Computed values

oxygen interstitial in low-density a-InGaZnO4 with a density of 4.75 g cm⁻³, site of a peroxide dumbbell at defect charge 0, one O lying 1.92 Å from Zn and 2.20 Å from In, its partner 2.14 and 2.31 Å from two In atoms | DD-PBE0 (remark: a learned potential made the glass; not checked against measurements, and a related check on crystals missed; a single hole may be bound too weakly; one site in one model; includes a lasting rearrangement of the glass) | effective correlation energy U -0.93 eV
the reaction H2* → 2 H* on Ir(111) precovered with 23.3 B per nm², 1.03 nm² cell | r2SCAN+rVV10//rev-vdW-DF2 (remark: not checked against measurements; the search may have missed a lower arrangement of the layer) | reaction energy (each species adsorbed separately) -1.35 eV
splitting of a free TaOBr2 molecule into neutral TaOBr and Br fragments | CCSD(T)//ωB97X-D3(BJ) (remark: not checked against measurements; a ground state's spin is unsure) | bond dissociation energy at 0 K 4.59 eV
α-cristobalite SiO2(101) with 4.9 single silanols per nm², N atom (in C12H29HfN3; bonded to 2 C and Hf; N-C 1.38 to 1.46 Å, N-Hf 2.10 Å) of the adsorbed product of the step O-Hf(NEt2)3* + H → O-Hf(NEt2)2(NEtCHMe)* + H2 (earlier: Hf(NEt2)4 binds at O-H and loses NEt2 as HNEt2), coverage 0.61 per nm² | r2SCAN ΔSCF on r2SCAN+rVV10 geometries (remark: its lab check passed, but had no case like this; the product may have lower forms) | core-level N 1s binding energy (from the vacuum level of the adsorbate-free surface, calibrated to one measured line) 403.28 eV
purple plague (Fm-3m, #225), N bound to the Au vacancy, N neighboring 4 Al, incl. Au vacancy formation, μ_N from NH3 with H2 as product, μ_Au from pure Au | r2SCAN+rVV10 on rescaled r2SCAN geometries (remark: not checked against measurements) | solution energy (without zero-point energy) 2.85 eV | solution energy (with zero-point energy from r2SCAN) 2.41 eV
ligand redistribution PtCl2(CO)2(g) + SiH2I2(g) → PtClI(CO)2(g) + SiH2ClI(g) | PW6B95-D3(BJ)//ωB97X-D3(BJ) (remark: not checked against measurements) | reaction enthalpy at 298 K -51.5 kJ/mol
an isolated pair of neutral Zr and Cs atoms, lowest electronic state found, head-on collision, by centre-of-mass energy | scalar-relativistic MP2 (remark: not checked against measurements) | distance of closest approach (at 10 eV) 1.892 Å | distance of closest approach (at 30 eV) 1.605 Å | distance of closest approach (at 100 eV) 1.277 Å | distance of closest approach (at 300 eV) 0.981 Å | distance of closest approach (at 1000 eV) 0.710 Å | distance of closest approach (at 3000 eV) 0.506 Å
ScAl (Pm-3m, #221), vacancy on the Sc sublattice (V_Sc) | PBEsol + defect scattering theory (remark: not checked against measurements) | residual resistivity in the dilute limit 13.5 μΩ cm per at.%